[PBEsol at r2SCAN's lattice] beta-Si3N4 (space group P63/m), C on Si's site next to C on Si's site, charge +1, Cs symmetry, local vibrational mode: the 3rd highest of 5, in a phonon gap (remark: its lab check passed, but had no case like this): harmonic wavenumber = 788 cm-1
[DFT (r2SCAN)] amorphous phase of In-Ga-Zn-O with 3:1:2 cation stoichiometry, O atom (bonded to 2 In and 1 Ga; 3.48 Å from the defect) at an O vacancy holding one H (charge -1; as H on metal; the missing O was bonded to 2 In and 1 Ga; nearest metals Ga at 1.8 Å, In at 2.2 Å, In at 2.4 Å, Ga at 3.4 Å and Zn at 3.5 Å) (remark: such values missed their lab check; a learned potential made the glass; it may ionize in a larger cell; metals trap two of the electrons, and in HSE06 such forms are almost never as stable as charge +1; the sign means little, as η is near 1): quadrupole coupling C_Q of ¹⁷O = 5.10 MHz, field-gradient asymmetry η = 0.96
[PBE0-D3(BJ)//ωB97X-D3(BJ)] the gas-phase dissociative ionization e⁻ + Nb(NtBu)H2 → NbH2⁺ (rearranged) + NtBu + 2 e⁻ (remark: not checked against measurements): thermochemical threshold energy at 0 K = 12.55 eV
[ωB97M(2)//PBE0-D3(BJ)] gas-phase reaction Co(MeCp)(chd) + H2 → CoH(chd) + MeCpH, chd: 1,3-cyclohexadiene (remark: not checked against measurements; the saddle lies below the separated products; the products need a change of spin; oxidative addition wasn't searched): activation enthalpy at 298 K (one step, from separated reactants) = 207.1 kJ/mol
[DFT (r2SCAN)] polar Pca2₁ Hf0.5Zr0.5O2 containing Al on 6.25% of cation sites together with compensating O-site vacancies on 1.56% of O sites, (001) film, equibiaxial strain -1%, one SQS realization, cell contents Hf15Zr15Al2O63 (remark: not checked against measurements): mean static permittivity (at fixed strain) = 25.2, static permittivity normal to the film (at fixed strain) = 30.5, mean optical permittivity = 4.77, static permittivity along the long axis a (at fixed strain) = 20.3, static permittivity along b (at fixed strain) = 25.0, static permittivity along the polar axis c (at fixed strain) = 30.5
[scalar-relativistic CCSD(T)] an isolated pair of neutral Be and B atoms, lowest electronic state found, classical scattering by the repulsive part of the potential, by centre-of-mass energy (remark: not checked against measurements): momentum-transfer cross section (at 100 eV) = 0.896 Å², momentum-transfer cross section (at 300 eV) = 0.366 Å², momentum-transfer cross section (at 1000 eV) = 0.115 Å², momentum-transfer cross section (at 3000 eV) = 0.0300 Å²
[HSE06 (relaxed in HSE06)] low-density amorphous InGaZnO4 (4.75 g/cm³) with one O atom replaced by N, oxygen site, original nearest neighbors: Ga 1.82 Å, In 2.15 Å, In 2.16 Å (remark: a learned potential made the glass; not checked against measurements, and a related check on crystals missed; the RPA puts such levels lower in energy; one site in one model): transition level below conduction band (+1/-1) = 1.35 eV
[DFT (r2SCAN)] Li5Ni3N3 (space group P-62m, hexagonal): lattice constant a = 6.475 Å, lattice constant c = 3.4421 Å
[DFT (r2SCAN)] tetragonal (P42/nmc) ZrO2 with La on 3.12% of the cation sites and F on 1.56% of the anion sites, stress-free, one quasi-random Zr31LaO63F cell (remark: the same calculation in r2SCAN+rVV10 missed its lab check): mean static permittivity (at fixed strain) = 58.8, lowest principal static permittivity (at fixed strain) = 18.8, middle principal static permittivity (at fixed strain) = 76.1, highest principal static permittivity (at fixed strain) = 81.6
[DFT (r2SCAN)] diamond cubic Si (space group Fd-3m), Nb on Si's site, net spin 1 μB at charge 0 and 2 μB at charge -1 (remark: from an extrapolated curve; such barriers missed their lab check, and real ones can be far lower): classical capture barrier from the configuration-coordinate curves (hole capture at charge -1) = 1.23 eV
[HISS] N-doped amorphous In-Zn-O (one N_O, In:Zn = 2:1), replacing O that was bonded to In at 2.07, 2.15, 2.23 and 2.52 Å, Fermi energy at the conduction band edge, with respect to ½N2 and ½O2 (remark: a learned potential made the glass; not checked against measurements, and a related check on crystals missed; a single hole may be bound too weakly; one site in one model): formation energy (charge 0) = 4.77 eV
[DD-r2SCAN] rutile SnO2, Ti-on-Sn substitution, ground-state structure at each charge state q (remark: not checked against measurements): relaxation volume (charge +1, Fermi level at the valence band top) = -3.2 Å³, relaxation volume (charge +1, Fermi level at the conduction band bottom) = 5.5 Å³